Simulation summary

When K5Hf2F13 (C2/m) is calculated with r2SCAN meta-GGA, the average electron effective mass is 0.64 m_0. We ran r2SCAN meta-GGA on LiAg2AsO4 (I-4, tetragonal) and found that its average electron effective mass is 0.39 m_0. When Rb2SrMgH6 (Fm-3m, cubic) is calculated with r2SCAN meta-GGA, the average electron effective mass is 0.51 m_0. We ran r2SCAN meta-GGA on Ca3La4O9 (R3, rhombohedral) and found that its average electron effective mass is 0.76 m_0. When CsBe2P3O10 (C2/c) is calculated with r2SCAN meta-GGA, the average electron effective mass is 0.54 m_0. We ran r2SCAN+rVV10 on C12H18N4O2 (C2/c, monoclinic) and found that its average electron effective mass is 4.10 m_0. We ran r2SCAN meta-GGA on RbPbIO6 (P6_322, hexagonal) and found that its average electron effective mass is 0.58 m_0. When Bi7Ta3O18 (P1) is calculated with r2SCAN meta-GGA, the average electron effective mass is 0.94 m_0. We ran r2SCAN+U+rVV10 on NaMnBr2Cl (Cmcm, orthorhombic) and found that its average electron effective mass is 1.80 m_0. We ran r2SCAN meta-GGA on Na5SbO5 (C2/c, monoclinic) and found that its average electron effective mass is 0.44 m_0. When TlYCl6 (R-3) is calculated with r2SCAN+rVV10, the average electron effective mass is 1.50 m_0. When In7Se10 (R32, rhombohedral) is calculated with r2SCAN+rVV10, the average electron effective mass is 0.22 m_0. We ran r2SCAN meta-GGA on CaV2TeO8 (C2/m, monoclinic) and found that its average electron effective mass is 1.30 m_0. We ran r2SCAN+rVV10 on C7H4AgNO2S2 (P2_1/c, monoclinic) and found that its average electron effective mass is 2.30 m_0. We ran r2SCAN meta-GGA on Au3P11 (Cm, monoclinic) and found that its average electron effective mass is 0.53 m_0. We ran r2SCAN meta-GGA on KMo2O6F (C2/c, monoclinic) and found that its average electron effective mass is 3.90 m_0. We ran r2SCAN+U on Sr2Ca2Mn3TiO12 (Pm, monoclinic) and found that its average electron effective mass is 0.56 m_0. When Na2SrZnAs2 (Pmc2_1, orthorhombic) is calculated with r2SCAN meta-GGA, the average electron effective mass is 0.10 m_0. We ran r2SCAN+rVV10 on MgZn2Te3 (Cc, monoclinic) and found that its average electron effective mass is 0.16 m_0. When TlFe3(SO4)2(OH)6 (R-3m, rhombohedral) is calculated with r2SCAN+U, the average electron effective mass is 5.20 m_0. We ran r2SCAN meta-GGA on disodium peroxide (Na2O2) (P-62m, hexagonal) and found that its average electron effective mass is 0.74 m_0. When C8H16Br4S2Te (P2_1/c, monoclinic) is calculated with r2SCAN+rVV10, the average electron effective mass is 6.10 m_0. When C24H12B2N4S4 (P-1) is calculated with r2SCAN+rVV10, the average electron effective mass is 3.70 m_0. When CuInZrS3 (Cmcm, orthorhombic) is calculated with r2SCAN meta-GGA, the average electron effective mass is 0.78 m_0. When La2ScSbO7 (Imma) is calculated with r2SCAN meta-GGA, the average electron effective mass is 0.64 m_0. When ordered VI1.5Br1.5 (Pm, monoclinic) is calculated with r2SCAN+U+rVV10, the average electron effective mass is 5.20 m_0. We ran r2SCAN meta-GGA on Pm(OH)3 (P6_3/m, hexagonal) and found that its average electron effective mass is 0.61 m_0. When Sr3HfTi2O9 (P-3m1, trigonal) is calculated with r2SCAN meta-GGA, the average electron effective mass is 0.77 m_0. When ordered RbI0.5Br1.5 (P4_2/nmc, tetragonal) is calculated with r2SCAN+rVV10, the average electron effective mass is 0.51 m_0. When Al(SO4)F (C2/c, monoclinic) is calculated with r2SCAN meta-GGA, the average electron effective mass is 0.54 m_0. When KNaZnP2O7 (P21/c) is calculated with r2SCAN meta-GGA, the average electron effective mass is 0.53 m_0. When vacancy-ordered double perovskite Rb2PdCl6 (Fm-3m) is calculated with r2SCAN+rVV10, the average electron effective mass is 0.72 m_0.